Within B2GP-PLYP-D3(BJ)//ωB97X-D3(BJ), the gas-phase dissociative ionization e⁻ + Nb(O)Me3 → Nb(O)Me2 + CH3⁺ + 2 e⁻ (remark: not checked against measurements) is found to have a 0 K thermochemical threshold energy of 12.87 eV.
Within r2SCAN+rVV10, a C atom (in C4H11OSi; bonded to 3 H and Si, and to Ru of the surface) of reacted SiMe3(OEt) (split into C4H11OSi (on Ru) and CH3 (on Ru)) on pristine Ru(0001) (adsorbed at a surface density of 0.99 × 10¹⁴ per cm²) (remark: other products may be lower) is found to have a smallest bond length d(C–H) of 1.09 Å, a longest C–H bond length of 1.13 Å, a d_C-Si of 1.91 Å, a bond length between adsorbate C and surface Ru of 2.59 Å and a Δz above the uppermost heavy atom of the adsorbate-free surface of 2.6 Å.
the gas-phase dissociative electron attachment e⁻ + FeCl → Fe⁻ + Cl was studied in CCSD(T)//ωB97X-D3(BJ) (remark: not checked against measurements; a ground state's spin is unsure), where its 0 K thermochemical threshold energy equals 3.52 eV.
tin-doped SiGe (F-43m) with a dopant concentration of 7.3×10²⁰ atoms/cm³ (3.12% of the germanium replaced) (ordered alloy supercell, periodic charge-neutral doping, pristine r2SCAN lattice constants, SOC not included) was studied in r²SCAN (remark: not checked against measurements), where its impurity potential seen by electrons 0.04 eV from EC at a crystal momentum transfer of 0.57 Å⁻¹ (rms matrix element × V_cell) equals 12 eV Å³.
the reaction Ni(EtCp)2* → Ni(EtCp)* + (EtCp)* on Ni-terminated δ-Ni2Si(100) (axes b < a < c) was studied in optB88-vdW//rev-vdW-DF2 (remark: the same calculation in rev-vdW-DF2 missed its lab check; the path may rise further; only an estimate, as no saddle converged), where its ETS − EIS, with the adsorbed reactant as initial state equals 0.83 eV and its energy of the activated complex relative to the reactant in the gas phase equals -1.27 eV.
The removal of one surface atom as Ni(g) on S/Ni(100) with 4.2 S atoms nm⁻² adsorbed on the originally clean surface (in-plane supercell area: 0.96 nm2) was studied in RPBE//r2SCAN+rVV10 (remark: not checked against measurements; an upper bound; its electronic state is in doubt), where its energy of removal at the most favourable site found, using surface ligands where any are needed equals 4.96 eV.
Within DD-r2SCAN, As on N's site next to B on Ga's site in wurtzite GaN (P63mc) (in its lowest form at each charge) (remark: not checked against measurements) is found to have a relaxation volume ΔV_rel of the 0 charge state of 4.6 Å3, a rate of change of formation energy with (001) in-plane biaxial tensile strain at charge 0 of -95 meV/%, a rate of change of the formation energy with uniaxial-stress tensile strain along [100], q = 0, lowest value over orientations of -51 meV/% and a rate of change of the formation energy with uniaxial-stress tensile strain along [100], q = 0, highest value over orientations of 7 meV/%.
Within optB88-vdW//rev-vdW-DF2, HfCl4 adsorbed on Si-terminated HfSi(210) (axes b < c < a) (remark: the same calculation in rev-vdW-DF2 missed its lab check) is found to have an adsorption energy, with more negative values meaning stronger binding of -2.71 eV and an E_form (ref. Hf(s), HCl(g), H₂(g)) of -8.55 eV.
An In atom (neighbours O at 2.08, 2.09, 2.12, 2.14 and 2.19 Å; nearest metal Zn at 3.08 Å; 6.31 Å from the defect) at an O vacancy (charge +1; the missing O was bonded to 1 Ga and 2 Zn; nearest metals Ga at 1.8 Å, Zn at 1.9 Å, Zn at 2.2 Å, Zn at 3.2 Å and Zn at 3.5 Å) in amorphous InGaZnO4 of low density (5.53 g/cm³) was studied in r²SCAN (remark: not checked against measurements; a learned potential made the glass; this method's Ga and In couplings were 30 to 70% too small in two measured radicals; the isotropic part lacks core polarization; this form is never the stable one in HSE06), where its ¹¹⁵In isotropic hyperfine coupling constant equals 86.5 MHz, its ¹¹⁵In hyperfine coupling tensor principal component (smallest in magnitude) equals 82.7 MHz, its ¹¹⁵In hyperfine interaction along the principal axis of second-strongest coupling equals 83.4 MHz and its largest-magnitude eigenvalue of the In-115 hyperfine matrix equals 93.5 MHz.
The reaction O-Ru(C5H5)* + H2 → O-RuH* + CpH (co-reactant's ligand exchange; following O-H* + RuCp2 → O-Ru(C5H5)* + CpH; the grafted Ru is bonded to one O and one OH of the surface) on α-cristobalite SiO₂(101) with 4.9 Q3 silanols (single Si-OH) per nm² (1.63 nm² simulation cell) was studied in r2SCAN+rVV10 (remark: this method missed its lab check on barriers; a spin crossing wasn't calculated), where its activation barrier from the adsorbed state equals 1.45 eV, its TS energy vs. separated reactants equals 1.03 eV, its reverse activation energy from the adsorbed products equals 0.91 eV and its energetic span of the reaction path, desorption included (largest rise from any state to a later one) equals 3.19 eV.
Within LAK, Mo₂Ni₆P₃ (Pmmn, orthorhombic) (crystal structure from r2SCAN, cell edges a, c, b in order of increasing length) is found to have a resistivity–mean free path product for transport along a, constant-λ approximation of 17.1 ×10⁻¹⁶ Ω m², a b-axis ρ₀λ figure of merit in the constant-mean-free-path approximation of 29.0 ×10⁻¹⁶ Ω m², a ρλ along the c axis at constant λ of 24.0 ×10⁻¹⁶ Ω m² and a resistivity-mean free path product ρλ in the constant-λ approximation (from the orientationally averaged conductivity) of 22.3 ×10⁻¹⁶ Ω m².
the ferroelectric orthorhombic phase of ZrO₂ with 12.5% Ce on cation sites, the dopants filling neighbouring cation layers perpendicular to [100] one after another (Zr₂₈Ce₄O₆₄ cell at zero stress, coherent polarization reversal along the Pbcm pathway, O ions moving across the cation planes) was studied in HSE06 on r2SCAN+rVV10 geometries (remark: not checked against measurements), where its polarization switching barrier equals 156.9 meV per formula unit.
Bi migration by the vacancy mechanism in 4H-SiC (P63mc) (path: the lowest for long-range travel within one plane, on Si's site, paired with a vacancy of Si, charge +1) was studied in HSE (remark: not checked against measurements), where its migration energy ΔEm equals 7.06 eV.
the reaction 3 Ir(Me-amd)(CO)2(g) + 5/2 Si2H6(g) → Ir3Si5(s) + 3 CH3CHNCH3(g) + 3 HCN(g) + 6 CO(g) + 9 H2(g) (Me-amd: N,N'-dimethylacetamidinate) was studied in CCSD(T) with measured sublimation enthalpies and rev-vdW-DF2's formation energy of the solid, where its heat of reaction at 298 K (ΔH) equals -0.12 eV.
SiH4 adsorbed on bare θ-TaN(0001), ending in Ta (coverage 1.12 per nm², reacted: split into SiH3 (on Ta) and H (on Ta), 1 Si-H bond opened) was studied in r2SCAN+rVV10 (remark: this method missed its lab check; the surface is metastable, as it has a lower form; other products may be lower), where its reactive adsorption energy relative to the gas-phase molecule (negative = exothermic) equals -4.36 eV.
S at the Σ3 symmetric tilt boundary with (112) boundary plane and [11̄0] tilt axis in fcc Ir (area per solute atom of 0.72 nm²) was studied in GGA-PBEsol (remark: the same calculation in r2SCAN missed its lab check), where its segregation energy at the preferred site with respect to the substitutional position in bulk Ir (negative = exothermic) equals -1.12 eV.